Q: What does r2SCAN+rVV10 give for an F atom (bonded to B, and to Hf of the surface; one of 2 alike) of intact adsorbed BF3 on clean monoclinic HfO2(-111) surface (θ = 0.76 nm⁻²)?
A: The F-B bond distance is 1.47 angstrom, the adsorbate–substrate bond distance d(F–Hf) is 2.30 angstrom and the height relative to the topmost heavy atom of the surface before adsorption is 1.2 angstrom.